Calculated properties

* aluminium nitride (AlN) (P6_3mc), (10-10) cleavage through a layer of substitutional Sc on Al sites, wurtzite, 1.62 Sc atoms/nm² (1 per 4 primitive surface cells), charge-neutral supercell, cleaved across an interlayer spacing of 1.79 Å, both faces terminated by Al and N: PBEsol on rescaled r2SCAN geometries (remark: not checked against measurements) change in unrelaxed cleavage energy per Sc atom with respect to the pristine crystal -0.81 eV, maximum traction under rigid separation (estimated at the r2SCAN peak-traction opening) 40.3 GPa, relative change in cohesive strength vs. the pure crystal (estimated at the r2SCAN peak-stress separation) -4.2 %